compound	symmetry	theory	remark	net magnetic moment [μB per atom]
Y2NiAs2	P63/mmc	DFT (PBE)	-	0.00
TlAg2Tm	Fm-3m, cubic	DFT (r2SCAN)	4f moments left out	0.00
K2NaCu3P2	R3m	HSEsol	-	0.00
BeScSi	P6_3/mmc, hexagonal	DFT (r2SCAN)	-	0.00